| crystal | symmetry | system | theory | separation of the iridium–aluminum neighbours most extended by the load when sheared to 0% strain [Å] | separation of the iridium–aluminum neighbours most extended by the load when sheared to 1.4% strain [Å] | separation of the iridium–aluminum neighbours most extended by the load when sheared to 3.5% strain [Å] | separation of the iridium–aluminum neighbours most extended by the load when sheared to 7% strain [Å] | separation of the iridium–aluminum neighbours most extended by the load when sheared to 10.5% strain [Å] | separation of the iridium–aluminum neighbours most extended by the load when sheared to 14% strain [Å] |
|---|---|---|---|---|---|---|---|---|---|
| hexagonal IrAl3 | P63/mmc, No. 194 | Na3As-type, (0001)[-12-10] shear, other stress components relaxed | DFT-r2SCAN | 2.793 | 2.809 | 2.834 | 2.881 | 2.934 | 2.991 |